Simulation summary

According to DFT (r2SCAN), PbLa$_2$SbTe$_2$ [P-4m2, #115] has a ρ$_{calc}$ of 7.41 g/cm^3, an atomization energy per atom of 4.33 eV atom⁻¹ and a D(E$_F$) of 0.507 per eV per atom.
At the DFT (r2SCAN) level, TiSn [P6$_3$/mmc, #194] (nonmagnetic calculation) shows a ρ$_{calc}$ of 6.22 g/cm^3, an atomization energy per atom of 4.12 eV atom⁻¹ and a D(E$_F$) of 0.45 per eV per atom.
According to DFT (r2SCAN), FeB-type LaSi [Pnma] has a ρ$_{calc}$ of 5.35 g/cm^3. As measured, it has a density of 5.43 g/cm³ (X-ray).
According to r2SCAN+rVV10, PrPt [Pnma, #62] has a ρ$_{calc}$ of 11.50 g/cm^3, an energy above the lowest-energy combination of other phases of -95 meV/atom and a D(E$_F$) of 0.52 per eV per atom.
According to optB86b-vdW, K$_2$P$_2$S$_6$ [Immm, #71] has a ρ$_{calc}$ of 2.19 g/cm^3.
At the DFT (r2SCAN) level, KAlSi$_2$O$_6$ [P1, #1] shows a ρ$_{calc}$ of 2.37 g/cm^3, an energy above the lowest-energy combination of other phases of 45 meV/atom and an atomization energy per atom of 6.08 eV atom⁻¹. When KAlSi2O6 (leucite, I41/a) is measured, the cohesive energy is 5.7718 eV per atom (298 K, thermochemical). When KAlSi2O6 (leucite, tetragonal, I41/a) is measured, the density is 2.47 g/cm³.
According to r2SCAN+rVV10, Pa$_3$Ir$_3$Sb$_4$ [I-43d, #220] has a ρ$_{calc}$ of 13.15 g/cm^3, an energy above the lowest-energy combination of other phases of -161 meV/atom and an atomization energy per atom of 6.35 eV atom⁻¹.
According to DFT (r2SCAN), CaPt2P2 [I4/mmm] has a ρ$_{calc}$ of 9.66 g/cm^3, an energy above the lowest-energy combination of other phases of 242 meV/atom, an atomization energy per atom of 4.87 eV atom⁻¹ and a D(E$_F$) of 0.35 per eV per atom.